Computed values

At the MACE-MPA-0+D3(BJ) (machine-learned potential) level, Hf$_2$PbSiO$_8$ (space group No. 119) shows a formation energy from the elements of -2.76 eV per atom.